Calculated properties

r2SCAN meta-GGA gives cubic AuLi2Ge [F-43m] a formation energy of -0.52 eV per atom.